First-principles data

Task: estimate the HSE03 result for Na3ScF2Br4 (I4/mmm, no. 139).
Answer: calculated minimum direct band gap 4.805 eV

Task: estimate the PBE result for MgScYO4 (magnesium scandium yttrium oxide) (Aem2, no. 39).
Answer: mean atomic volume 12 Å³/atom

Q: What does r2SCAN give for FeAlO3 (iron aluminum oxide) (R32, no. 155) (remark: not the ground state)?
A: The total magnetic moment per atom is 1.0 Bohr magnetons per atom.
In experiments on FeAlO3 (orthorhombic, Pna21), the saturation moment per atom is 0.08 μB (powder, approximate, spontaneous magnetization per Fe).

Q: What does PBEsol give for Na2BiNbO6 (sodium bismuth niobium oxide) (R3, no. 146) (lattice fixed to that of Na2TaNbO6)?
A: The lowest optical-branch frequency at the BZ center (negative for an imaginary mode) is 78.48 cm-1, the average high-frequency dielectric constant is 5.930 and the isotropically averaged refractive index n(λ → ∞) is 2.435.